Task: estimate the PET-OMAD-S (machine-learned potential) result for a neutral missing boron atom (v_B) (site 1 of 4) in CoNi2B3 [Amm2] (36-atom cell, chemical potentials of the pure elements).
Answer: E_f 0.71 eV

Task: estimate the r2SCAN+D3(BJ) result for a neutral tellurium-on-sulfur antisite (Te_S) (next to 3 Sn) in TiSnS2Te2 [P3m1] (24-atom cell, chemical potentials of the pure elements).
Answer: E_f 0.73 eV

Task: estimate the PBE+D3 result for a neutral Al vacancy (site 5 of 5) in GaAl5P6 [P3m1] (36-atom cell, from the pure elements) (remark: doubtful: it includes the strain energy of another functional's geometry).
Answer: E_f 5.11 eV

Q: What does DFT-PBEsol give for a neutral missing magnesium atom (v_Mg) in MgCd3Se2Te2 [Pm] (32-atom cell, chemical potentials of the pure elements)?
A: The E_f is 3.46 eV.